First-principles data

compound & symmetry & case & theory & remark & result & measured \\
\hline
Ta3S4 & P6_3/m & - & DFT-LDA & doubtful: it includes the strain energy of another functional's geometry & formation energy -1.19 eV/atom & - \\
FePd8Cu2 & C2/m & - & PBEsol+DMFT & - & largest lasting moment of a d shell in the paramagnet 3.057 μB; largest instantaneous moment of a d shell 3.152 μB & - \\
NbRuNiAl & F-43m & - & hybrid DFT (HSE06) & - & density of states within about 0.2 eV of the Fermi level 0.672 states/eV per atom; mean Fermi velocity 3.969 10⁵ m/s & - \\
Cd4HgO5 & C2/m & - & DFT (PBEsol) & - & volume 13.1 Å³/atom & - \\
Mg2YNi & Cmcm & - & TM & doubtful: it includes the strain energy of another functional's geometry & formation energy -0.18 eV/atom & - \\
FeNi14Si & P4/mmm & - & optPBE-vdW & - & density of states within about 0.4 eV of the Fermi level 1.320 states/eV per atom; spin polarisation near the Fermi level -44.13 %; largest spin moment on one atom 2.714 μB & - \\
θ-TaN & - & K replacing Ta (KTa), 1 in 18 & PET-OMAD-S (machine-learned potential) & - & substitution energy 5.15 eV & - \\
PtPdTe3S & P3m1 & - & OFR2 & doubtful: the average over energy may be far from the value at the Fermi level itself, and can even change the other way & density of states within about 0.2 eV of the Fermi level 0.478 states/eV per atom & - \\
MgIrO4 & Pnc2 & P replacing O (PO) (next to 2 Ir and 1 Mg), 1 in 16 & DFT (PBEsol) & - & substitution energy 1.61 eV & - \\
Pd2In3 & P-3m1 & (11-20) surface, 4.5 Å film & SCAN+rVV10 & - & work function 4.53 eV & - \\
Sc4RhPd3 & P4/mmm & In replacing Pd (InPd) (next to 6 Pd and 8 Sc), 1 in 12 & r²SCAN+rVV10 & - & density of states within about 0.4 eV of the Fermi level 0.623 states/eV per atom & - \\
CaAl4 & I4/mmm & (100)-oriented surface, 4.3 Å film & PBEsol+D4 & - & calculated band gap 0.00 eV & - \\
GeSi15 & Pmm2 & neutral vacant Si site (VSi) (site 3 of 11), 32-atom cell & DFT (PBEsol) & - & mean outward shift of the defect site's first shell of neighbours -0.225 Å; largest shift of a host atom 0.336 Å & - \\
kagome-staircase Ni3V2O8 & - & Mo replacing vanadium (Mo_{V}), 1 in 4 & DFT (r2SCAN) & - & lattice constant a 5.897 Å; lattice constant b 11.46 Å; lattice constant c 8.256 Å; mean distance from the doped site to its 4 nearest neighbours 1.816 Å; change in volume per atom 1.837 % & - \\
PtAu3 & P-6m2 & (11-20)-oriented surface, 7.0 Å film & DFT (PBEsol) & - & work function 5.20 eV & - \\
InGa3Al4N8 & P1 & neutral interstitial In (In_{i}), 32-atom cell, from the pure elements & SCAN+rVV10 & doubtful: it includes the strain energy of another functional's geometry & formation energy 9.57 eV & - \\
InGaO3 II & - & - & hybrid DFT (HSE06) & - & calculated widest gap near the Fermi level 3.307 eV; calculated gap between filled and empty levels 3.307 eV & InGaO3 (β-Ga2O3 type, C2/m): band gap = 3.3 eV (approximate) \\
TaSSe & R3m & - & DFT-LDA & doubtful: it includes the strain energy of another functional's geometry & formation energy -1.02 eV/atom & - \\
AgAlS2 & P3m1 & Se replacing S (SeS) (4-fold site), 5.56% Se & hybrid DFT (HSE06) & - & lattice constant a 3.531 Å; lattice constant c 6.876 Å; mean distance from the doped site to its 4 nearest neighbours 2.487 Å; change in volume per atom 0.929 % & - \\
Mg3ScNi4 & P4/mmm & (110) surface, 6.5 Å film & DFT (PBEsol) & - & work function 4.09 eV & - \\
Ba4GeP & Fddd & Si replacing Ge (SiGe), 1 in 4 & hybrid DFT (HSE06) & - & density of states within about 0.4 eV of the Fermi level 0.453 states/eV per atom & - \\
Sc3Se2S & Immm & (001) surface, 17.1 Å film & hybrid DFT (HSE06) & doubtful: it includes the strain energy of another functional's geometry & surface energy 0.67 J/m2 & - \\
Ba2Al7Ge & P-4m2 & neutral C in an interstitial position (C_{i}), 40-atom cell & DFT (PBEsol) & - & density of states within about 0.4 eV of the Fermi level 0.300 states/eV per atom & - \\
ZrICl & C2/m & - & HSE06+D3 & - & volume 27.4 Å³/atom & - \\
Hf2V3Pt & R-3m & Zn replacing Pt (Zn_{Pt}), 1 in 4 & optB88-vdW & - & density of states within about 0.4 eV of the Fermi level 1.004 states/eV per atom & - \\
Fe4PtPd & F-43m & Au replacing Fe (AuFe), 1 in 16 & PBEsol+DMFT & - & largest lasting moment of a d shell in the paramagnet 2.188 μB; largest instantaneous moment of a d shell 2.552 μB & - \\
Zr3CoNi2Al3 & P-62m & - & DFT (PBEsol) & - & volume 15.5 Å³/atom & - \\
Al10As3P5Sb2 & Pm & - & DFT (r2SCAN) & doubtful: it includes the strain energy of another functional's geometry & formation energy -0.26 eV/atom & - \\
FeCo5 & - & thin film exposing the (010) face, about 10 Å thick, with Pt for the outermost Co & DFT (PBEsol) & - & net magnetic moment 1.33 μB/atom & - \\
CaCu2Zn9 & P6/mmm & neutral vacant Zn site (VZn) (8-fold site), 36-atom cell, from the pure elements & DFT (PBEsol) & doubtful & formation energy 1.04 eV & - \\
AlPSiS & P3m1 & isolated sheet, 3 layers & r²SCAN+D3(BJ)-ATM & doubtful & ionization energy 6.42 eV & - \\
Sr8N4O & F-43m & - & DFT (PBEsol) & - & calculated band gap 0.30 eV & - \\